Task: estimate the r2SCAN+rVV10 on rescaled rev-vdW-DF2 geometries result for a single Br_Si defect 2.7 Å beneath the Si-terminated IrSi(011) surface (c > a > b cell setting) (remark: the same calculation in rev-vdW-DF2 missed its lab check on pure metals; a whole plane shifted sideways, so it may depend on the slab's size; reference state: a whole plane shifted sideways, so it may depend on the slab's size).
Answer: segregation energy E_seg with respect to the same type of site at a depth of 4.5 Å (negative if this site is favoured) 0.73 eV

Q: What does BEEF-vdW on rescaled rev-vdW-DF2 geometries give for P substituting for one Ti atom 1.3 Å beneath the Si-terminated (021) surface of C49-TiSi₂ (axes a < c < b, P relaxes off the site) (remark: the same calculation in rev-vdW-DF2 missed its lab check on pure metals; the real surface would probably be partly covered by its own adatoms; metastable, as the impurity lies lower away from the site; reference state: metastable, as a structure with a displaced host atom lies over 1 eV lower)?
A: The segregation energy E_seg with respect to the same type of site at a depth of 4.5 Å (negative if this site is favoured) is -2.10 eV.